{"formula": "Er2Sn2O7", "sg": "Fd-3m", "xc": "r²SCAN", "static dielectric constant": 19.2}